Calculations on LaScPd6 in P4/mmm with r2SCAN meta-GGA yield an electron occupation of the 5d subshell per lanthanum atom of 2.2, an E_F-referenced center of mass of the occupied La 5d partial DOS of -2.92 eV, an electron occupation of the 4f subshell per lanthanum atom of 0.3, an E_F-referenced center of mass of the occupied La 4f partial DOS of -2.44 eV, an electron occupation of the 3d subshell per scandium atom of 1.6 and an E_F-referenced center of mass of the occupied Sc 3d partial DOS of -2.64 eV.
Calculations on Ni7Sn8 in P2/m, monoclinic with r2SCAN meta-GGA yield an electron occupation of the 3d subshell per nickel atom of 8.9, an E_F-referenced center of mass of the occupied Ni 3d partial DOS of -2.06 eV, an electron occupation of the 5s subshell per tin atom of 1.5, an E_F-referenced center of mass of the occupied Sn 5s partial DOS of -7.74 eV, an electron occupation of the 5p subshell per tin atom of 2.7 and an E_F-referenced center of mass of the occupied Sn 5p partial DOS of -3.80 eV.
Calculations on FeV4S8 in P63/mmc with r2SCAN meta-GGA yield an electron occupation of the 3d subshell per iron atom of 6.4, an E_F-referenced center of mass of the occupied Fe 3d partial DOS of -3.16 eV, an electron occupation of the 3d subshell per vanadium atom of 3.9, an E_F-referenced center of mass of the occupied V 3d partial DOS of -2.58 eV, an electron occupation of the 3p subshell per sulfur atom of 4.5 and an E_F-referenced center of mass of the occupied S 3p partial DOS of -3.88 eV.
Calculations on YZr2NiCu2Al3 in Amm2, orthorhombic with r2SCAN meta-GGA yield an electron occupation of the 3d subshell per copper atom of 9.6, an E_F-referenced center of mass of the occupied Cu 3d partial DOS of -3.45 eV, an electron occupation of the 3p subshell per aluminum atom of 2.5 and an E_F-referenced center of mass of the occupied Al 3p partial DOS of -2.74 eV.
With r2SCAN+rVV10, we obtain for C20H18I4N4O2 in P-1 an electron occupation of the 2p subshell per carbon atom of 2.6, a carbon 2p band centre (filled states only, valence band top at zero) of -5.56 eV, an electron occupation of the 1s subshell per hydrogen atom of 0.7, a hydrogen 1s band centre (filled states only, valence band top at zero) of -5.94 eV, an electron occupation of the 2p subshell per oxygen atom of 4.7 and an oxygen 2p band centre (filled states only, valence band top at zero) of -4.06 eV.
With r2SCAN+U, we obtain for UGeCl6 in R-3, rhombohedral an electron occupation of the 3p subshell per chlorine atom of 5.3 and a chlorine 3p band centre (filled states only, valence band top at zero) of -2.92 eV.
With r2SCAN+rVV10, we obtain for Tl2AuInBr6 in P1, triclinic an electron occupation of the 6s subshell per thallium atom of 2.0, a thallium 6s band centre (filled states only, valence band top at zero) of -3.66 eV, an electron occupation of the 6p subshell per thallium atom of 0.8, an electron occupation of the 5d subshell per gold atom of 9.6, a gold 5d band centre (filled states only, valence band top at zero) of -2.55 eV and an electron occupation of the 5s subshell per indium atom of 0.9.
With r2SCAN meta-GGA, we obtain for Ti2V3B6 in Cmmm, orthorhombic an electron occupation of the 3d subshell per titanium atom of 2.9, an E_F-referenced center of mass of the occupied Ti 3d partial DOS of -2.31 eV, an electron occupation of the 3d subshell per vanadium atom of 3.9, an E_F-referenced center of mass of the occupied V 3d partial DOS of -2.28 eV, an electron occupation of the 2p subshell per boron atom of 2.6 and an E_F-referenced center of mass of the occupied B 2p partial DOS of -4.55 eV.